First-principles data

## interstitially dissolved oxygen at the asymmetric 22° boundary between (10 9̄ 1̄ 7) and (5 1̄1 6 7) facing planes in hcp ruthenium, site ranked 11 of 136 from the most stable by a learned potential, 0.84 solute atoms per nm²
DFT (PBEsol) results
remark: not checked against measurements; the solute changed the boundary's structure
E_seg relative to the most stable site in bulk Ru (negative if bound): -2.15 eV